Simulation summary

bare (001) face of GaAs with the β-type centered (4×4) reconstruction, reaction AsH3(g) → AsH2* + H* (dissociative adsorption) at the two atoms of one dimer (bare As and bare As), central dimer of the block, 1.28 nm² surface cell
functional: HSE06-D3(BJ)//r2SCAN+rVV10
remark: r2SCAN+rVV10 missed its lab check on barriers; other bonds change too
reverse activation energy: 0.55 eV

otherwise H-passivated Si(001)-2×1 surface with non-rebonded SB steps, reaction SiH3* + H* → SiH2* + H2(g) (elimination from an adsorbed fragment; the group's H leaves with the other site's H) at two neighbouring atoms of a step's edge (Si-SiH3 and Si-H), surface supercell of 4.73 nm²
functional: HSE06-D3(BJ)//r2SCAN+rVV10
remark: not checked against measurements; other bonds change too; the path's product lies well above the lowest
reverse barrier from the adsorbed products: 0.49 eV

a Si dangling bond (backed by two O and one Ge) near the interface of SiO2 on Ge(001), 1.1 Å into the amorphous SiO2 from interface 2, total charge 0, reaction: Si• + H2O → Si-OH + H
functional: HISS
remark: one path at one site in one model; the bonds that change differ from those named; the released atom ends up bonded, not free; an end point may not be fully relaxed; more than one step, with one saddle converged; the path dips below its end; not checked against measurements
reverse activation energy: 0.98 eV

H-covered diamond(111), reaction H* + H* → H2(g) (recombinative desorption) at two neighbouring top atoms (C-H and C-H), simulation cell of area 0.88 nm²
functional: HSE06-D3(BJ)//r2SCAN+rVV10
remark: r2SCAN+rVV10 missed its lab check on barriers; a spin crossing wasn't calculated; a structure isn't fully relaxed
reverse barrier from the adsorbed products: 0.18 eV

pristine monoclinic HfO$_{2}$(001), etch step Br2(g) → Br (on 1 Hf and 1 O) + Br (on 2 Hf) (Br2 breaking its Br-Br bond), cell area 1.06 nm²
functional: RPBE//r2SCAN+rVV10
remark: not checked against measurements; a higher saddle may lie on the way; the saddle covers only a later part of the step; the saddle covers only part of the step; the surface is metastable, as it has a lower form
reverse activation energy: 0.20 eV

Si0.5Ge0.5(100)-(2×1), with one Cl on each dimer atom, etch step (*Ge)SiCl3 + *Ge-Cl → *Ge-*Ge + SiCl4(g), where the two that stay were already bonded before the step (SiCl4 leaving, with a neighbour's Cl; once the site has reacted with 2 HCl), at the Si that starts bonded to Cl at 2.03, Cl at 2.03, Cl at 2.04 and Ge at 2.43 Å, whose 2.43 Å bond breaks, 1.22 nm² cell
functional: RPBE//r2SCAN+rVV10
remark: r2SCAN+rVV10 missed its lab check on barriers; includes the strain of a crowded layer; may include the relief of strain in an etched pit; one random arrangement of the alloy
reverse barrier from the adsorbed products: 1.38 eV

dangling bond on an As atom bonded to one Al, one Ga and one In, near the interface of Al$_{2}$O$_{3}$ with As-terminated In$_{0.5}$Ga$_{0.5}$As(001), 1.1 Å into the In0.5Ga0.5As from interface 1, the upper As-terminated (001) face of In0.5Ga0.5As against Al2O3, total charge +1, reaction: As-H → bare As + H in a nearby bond
functional: DFT-r2SCAN
remark: one path at one site in one model; the bonds that change differ from those named; may include a change elsewhere in the stack; not checked against measurements
reverse activation energy: 0.60 eV

O vacancy in the vicinity of the a-InGaZn$_{4}$O$_{7}$/a-Al$_{2}$O$_{3}$ interface, 2.6 Å into the amorphous InGaZn4O7 from interface 2, total charge +2, reaction: H in the O vacancy + H on a nearby anion → the vacancy + H2
functional: DFT-r2SCAN
remark: one path at one site in one model; not checked against measurements
reverse activation energy: 0.43 eV